Simulation summary

- cubic CoSi (P2$_1$3), Co$_{i}$ center, non-split, open-site interstitial, lowest E$_f$ of those found: RPBE + dilute-defect thermodynamics (remark: not checked against measurements) apparent defect formation energy at 300 °C, stoichiometric composition 4.06 eV, apparent defect formation energy at 300 °C, 0.2 at.% excess Co 3.49 eV, apparent defect formation energy at 300 °C, 0.2 at.% excess Si 5.20 eV
- gaseous SnMe3(NHMe), name: trimethyl(methylamido)tin: ωB97M-V without VV10//ωB97X-D3(BJ) dipole moment 0.96 D
- gaseous Mo(CO)2(NH3), name: amminedicarbonylmolybdenum: r2SCAN-D4//ωB97X-D3(BJ) (remark: not checked against measurements) first VDE of the corresponding monoanion 0.82 eV
- a free-standing (001) film of 7 cation layers cut from rutile (P42/mnm) SnO2, bare: HSE06 on r2SCAN+rVV10 geometries (remark: not checked against measurements; the k-mesh can miss a band edge) E$_{vac}$ − E$_{VBM}$ averaged over both surfaces 7.47 eV, mean of the top- and bottom-surface EAs 5.21 eV, computed band gap E$_g$ (counting any surface states) 2.26 eV
- gaseous hafnium tetrabromide (HfBr4), Br atom (bonded to Hf; one of 4 alike), gas phase, single molecule: r2SCAN on r2SCAN+rVV10 geometries Bader effective charge of bromine in the ground state -0.54 e, Br Bader charge (core-hole state, incl. hole charge) 0.15 e
- a free-standing (001) film of 6 cation layers cut from polar orthorhombic (Pca21) Hf0.5Zr0.5O2, polar axis c, Hf and Zr in alternate planes, with 2 NH3 taken up on each face per 26 Å² cell, faces named by its polarization as cut: LDA on r2SCAN+rVV10 geometries (remark: not checked against measurements; the film left that phase as it relaxed, and what it became depends on the search; rough, as the bare film leaves this phase) ΔE per adsorbed NH$_3$ with respect to the clean film (negative when adsorption is favored) -1.498 eV
- MFM capacitor at V = 0 (film: Pca21 Hf$_{0.5}$Zr$_{0.5}$O$_2$ (001), both electrodes: Mo (110)), bcc molybdenum constrained to the film's in-plane cell, ordered alloy 8 cationic layers thick, one domain, sharp interfaces, 1/2 surplus fluorine per outer-layer cation on the top-electrode side, polarization defined against cubic fluorite and pointing away from that side: PBEsol with a finer k-mesh on r2SCAN+rVV10 geometries (remark: the same calculation in HSE06 missed its lab check) electron Schottky barrier height with polarization pointing away from the interface 1.18 eV, n-type Schottky barrier with polarisation pointing towards the interface 1.30 eV, p-type Schottky barrier with polarisation pointing away from the interface 2.85 eV, depth of the valence-band maximum below the electrode Fermi level (P toward the interface) 2.73 eV
- low-density a-InGaZnO$_4$ model with ρ = 5.53 g·cm⁻³, metal atom (of those within 4 Å) whose 1s level changes most at interstitial H (charge +1): HSE06 on r2SCAN geometries (remark: such values missed their lab check, which had only other elements; a learned potential made the glass; some sites include a lasting rearrangement of the glass) ¹¹⁵In C_Q magnitude (mean of 11 In sites) 268 MHz, lower end of the range of ¹¹⁵In C_Q magnitudes at 11 indium sites 173 MHz, max. absolute ¹¹⁵In QCC (C_Q, 11 In sites) 346 MHz, 1σ width of the distribution of indium-115 quadrupolar coupling (C_Q) magnitudes over 11 In sites 49 MHz, absolute value of C_Q(¹¹⁵In), averaged over the 7 sites with 5-fold oxygen coordination 288 MHz, absolute value of C_Q(¹¹⁵In), averaged over the 4 sites with 6-fold oxygen coordination 232 MHz
- the aqueous oxidation of the Ge-Si bond of Ge(OSiH3)2(SiH3)-SiH3 (a cluster model of SiGe under its native oxide) by peracetic acid, 3 further explicit waters, etchant at 1 mol/L, multistep oxidation: PBE0-D3(BJ)/SMD//B3LYP-D4 (remark: this method missed its lab check) G$_{rel}$ of the product complex (25 °C, reference: infinitely separated reactants) -417.1 kJ/mol
- CoSi$_2$(111) without adsorbates, its outer trilayer consisting of one Co plane between two Si planes, Si atom (in C6H18N3Si; bonded to 3 N, and to Co of the surface) of reacted SiH(NMe2)3 (split into C6H18N3Si (on Co and Si) and H (on Co)), 0.91 nm⁻² coverage: r2SCAN on r2SCAN+rVV10 geometries (remark: other products may be lower) Bader effective charge of silicon in the ground state 2.13 e, Si Bader charge (core-hole state, incl. hole charge) 1.61 e, Bader electrons gained by the adsorbate upon core-hole creation (overestimates the charge transfer) 0.99
- the aqueous cleavage of the Si-C bond of SiF3-CH3 (a cluster model of a low-k organosilicate) by F⁻, 2 further explicit waters, etchant at 1 mol/L, associative path: PBE0-D3(BJ)/SMD//B3LYP-D4 (remark: this method missed its lab check; no saddle was found, so a constrained structure stands in for it; in ωB97M-V/SMD it lies below a neighboring minimum, so is no barrier from that side) G(TS1) − G(separated reactants) for Si–F formation at 25 °C 32.7 kJ/mol
- indium atom replacing tellurium in a free-standing 2H-MoTe$_2$ monolayer: r2SCAN+rVV10 thermodynamically stable charge state with the Fermi level at mid-gap 0.00 e
- fluorite CaF$_2$, nearest-neighbor V$_{F}$–O$_{F}$ pair, charge 0, C2v symmetry, local vibrational mode: the 3rd highest of 3: PBEsol at r2SCAN's lattice (remark: may lie within the host's longitudinal optical band) harmonic frequency 433 cm-1
- amorphous AlOF model, reaction Al* + 3 F* + 2 Al(CH3)3(g) → Al vacancy + 3 AlF(CH3)2(g) at a top Al atom (originally bonded to 4 F and 2 O), rebuilt surface geometry, in-plane cell area 1.39 nm²: RPBE//r2SCAN+rVV10 (remark: r2SCAN+rVV10 missed its lab check on which materials etch; one site of one small amorphous model) overall reaction energy, normalized per atom removed 2.47 eV
- m-HfO$_2$, Co$_{Hf}$ center, total magnetic moment 3 μB for q = +2 and 2 μB for q = +1, metastable configuration at q = +1: r2SCAN meta-GGA (remark: the same atoms are lower as another defect; the spin is unsure; one charge would lose its carrier to a band) ΔQ (+2/+1) 2.42 amu^½ Å, maximum atomic displacement between charge states +2 and +1 0.20 angstrom
- amorphous WO$_3$ slab with a surface OH density of 4.1 per nm², modeling the native oxide on tungsten, reaction HfCpCl3 → Hf(C5H5)Cl2* + Cl* (HfCpCl3 = trichloro(cyclopentadienyl)hafnium), 1.46 nm² supercell, gas pressure 10 Pa: transition-state theory on HSE06-D3(BJ)//r2SCAN+rVV10 (remark: r2SCAN+rVV10 missed its lab check on sticking probabilities; one patch of a glass that a learned potential made; with estimated vibrations) decadic logarithm of the rate coefficient in s⁻¹ for reaction out of the adsorbed state at 250 °C -0.5
- 4H-SiC slab with SiO$_2$-covered polar surfaces, O atom (bonded to 2 Si at 1.62 Å with an angle of 166°; 2.3 Å from the defect's centre; 1.8 Å into the amorphous SiO2 from the interface at the C face (000-1) of 4H-SiC) at interstitial H (charge 0; spin moment 1 μB; 0.3 Å into the amorphous SiO2 from the interface at the C face (000-1) of 4H-SiC) in a stack: r2SCAN ΔSCF on HSE06 geometries (remark: atoms' shifts narrowly missed their lab check; one small model of the interface; the mean of any spin-split line) O 1s BE shift (reference: mean peak position inside the amorphous SiO$_2$, defect absent) -0.36 eV
- GaEt3 adsorbed on α-cristobalite SiO2(101) with 4.9 single silanols per nm², coverage 0.61 per nm², intact: rev-vdW-DF2//r2SCAN+rVV10 (remark: the same calculation in r2SCAN+rVV10 missed its lab check) binding energy to the surface (negative if bound) -0.83 eV
- gas-phase dissociative electron attachment e⁻ + ZnMeEt → ZnMe + C2H5⁻: ωB97M-V//ωB97X-D3(BJ) (remark: not checked against measurements) thermochemical threshold E$_{th}$(0 K) 3.13 eV
- wurtzite AlN with Zn on 8.33% of the cation sites and Hf on 8.33% of the cation sites, (0001) film at 0% biaxial strain, one quasi-random Al40Zn4Hf4N48 cell: DFT (PBEsol) (remark: the same calculation in r2SCAN+rVV10 missed its lab check) electromechanical coupling coefficient k_t² 9.7 %
- reaction of the HF$_2$⁻ anion with Si(GeH$_3$)F$_2$–GeH$_3$ (model compound for SiGe) that cleaves the Si–Ge linkage in water, microsolvated by 3 extra waters, 1 mol/L etchant, associative route: ωB97M-V/SMD//B3LYP-D4 (remark: this method missed its lab check; the change with temperature is unreliable; B3LYP-D4 and ωB97M-V disagree, so the saddle may be misplaced; ωB97M-V's barriers for Ge and SiGe are far above those from measured etch rates) ΔG‡(80 °C, largest rise from reactants or any earlier minimum) 44.4 kJ/mol, common logarithm of the transition-state theory (TST) rate per bond per second in 1 molar etchant at 80 °C 6.3
- (41$\bar{5}$3) boundary between twin-related grains of close-packed hexagonal Ru: r2SCAN meta-GGA smallest distance between two Ru atoms 2.26 angstrom
- reaction Ti(cyclo[CCHCHCHCH])(CH3)2(Cp)* → Ti(CH3)2(Cp)* + cyclo[CCHCHCHCH]* on Al-terminated Al3Ti(110): harmonic transition-state theory on r2SCAN+rVV10//rev-vdW-DF2 (remark: the same calculation in rev-vdW-DF2 missed its lab check on barriers; the barrier may be too low, as DFT didn't follow the whole path) 200 °C forward rate constant, log10(k/s⁻¹) 3.2, 300 °C forward rate constant, log10(k/s⁻¹) 5.0, 400 °C forward rate constant, log10(k/s⁻¹) 6.3
- beta-SiC, Ta$_{Si}$ center, energetically preferred configuration in each charge state: r2SCAN meta-GGA (remark: not checked against measurements) ΔV$_{rel}$ (q = +1, E$_F$ = E$_V$) 7.4 Å3, ΔV$_{rel}$ (q = +1, E$_F$ = E$_C$) 7.0 Å3, change in formation energy per unit tensile biaxial strain in the (001) plane for charge state +1 with the Fermi level at the valence band maximum -142 meV/%, formation energy strain slope, uniaxial tension ∥ [110], q = +1, E$_F$ − E$_{VBM}$ = 0 -75 meV/%
- gaseous NiCl, name: nickel monochloride: ωB97M-V//ωB97X-D3(BJ) (remark: not checked against measurements; an electronic state is unsure; not a one-electron transition, so may not be a spectrum's first strong band) VIE 9.26 eV, electron affinity at the fixed neutral geometry 1.29 eV
- bare m-ZrO$_2$($\bar{1}$11) surface, surface O atom (bonded to H and 2 Zr; 0.1 Å above the adsorbate-free surface's top heavy atom) beside reacted H2S (split into SH (on Zr) and H (on O)), 0.75 nm⁻² coverage: r2SCAN ΔSCF on r2SCAN+rVV10 geometries (remark: its lab check passed, but had no case like this; other products may be lower) O 1s XPS peak position on a binding-energy scale zeroed at the adsorbate-free surface's vacuum level and calibrated with one measured line 536.65 eV, O 1s CLS relative to the substrate component 1.50 eV, initial-state contribution to the O 1s core-level shift relative to the substrate peak 0.37 eV, O 1s final-state shift vs. the substrate line 1.13 eV
- wurtzite ZnO with 33.3% Mg on the cation sublattice, 0 GPa, one Zn$_{32}$Mg$_{16}$O$_{48}$ quasirandom supercell, spatially uniform +P to −P switching through P6_3/mmc: r2SCAN+rVV10 c-axis spontaneous polarization, half the polarization change on switching 82.5 μC cm⁻², mean anion travel with respect to the cation sublattice 1.206 angstrom, effective charge per anion over the polarisation reversal path -2.00 e
- GaAs (F-43m) at a substitutional C doping level of 3.4×10²⁰ cm⁻³ (As-site dopant fraction x = 1.56%), neutral dopants on a regular lattice, r2SCAN cell of the dopant-free crystal, SOC off: r2SCAN meta-GGA (remark: not checked against measurements) undoped-host L-valley offset E$_L$ − E$_c$ 0.410 eV, doping-induced shift of the L valley relative to the conduction band edge 0.068 eV
- amorphous oxide of In and Zn in the atomic ratio 1:1, O atom (of a hydroxyl; neighbours In at 2.15 Å (which has 6 O), In at 2.18 Å (6 O), In at 2.54 Å (6 O); H at 0.993 Å; 0.99 Å from the defect) at interstitial H (charge +1; as a hydroxyl; nearest metals In at 2.6 Å, Zn at 2.6 Å, In at 2.7 Å, In at 2.9 Å and In at 3.0 Å): r2SCAN ΔSCF (remark: a learned potential made the glass; includes a lasting rearrangement of the glass; without the cell's charged background, about 0.2 eV higher per unit of positive charge) oxygen 1s core-level binding energy minus its mean value in the film without defects 1.39 eV
- amorphous HfO$_2$ on an amorphous InGaZn$_4$O$_7$ substrate, O atom (bonded to 3 Zn at 1.96 to 2.09 Å and 1 Hf at 2.21 Å; 1.5 Å into the amorphous InGaZn4O7 from the interface) in a stack: HSE06 hybrid DFT (remark: one small model of the interface) net charge on O from ground-state IAO population analysis -1.25 e
- isolated system of one neutral fluorine atom and one neutral niobium atom, lowest-energy state found, with respect to the isolated atoms: scalar-relativistic r2SCAN (remark: not checked against measurements) potential energy of interaction with the atoms 0.5 Å apart 754.3 eV, potential energy of interaction with the atoms 0.6 Å apart 424.7 eV, potential energy of interaction with the atoms 0.7 Å apart 237.0 eV, potential energy of interaction with the atoms 0.8 Å apart 133.7 eV, potential energy of interaction with the atoms 0.9 Å apart 77.25 eV, potential energy of interaction with the atoms 1 Å apart 45.24 eV
- gaseous Mo(CO)2(NO), name: dicarbonyl(nitrosyl)molybdenum: B2GP-PLYP-D3(BJ)//ωB97X-D3(BJ) (remark: not checked against measurements; the double hybrid and the other functionals disagree; spin-contaminated) VIE 6.37 eV, electron affinity E(optimized neutral) − E(optimized anion) 2.53 eV, first VDE of the corresponding monoanion 2.97 eV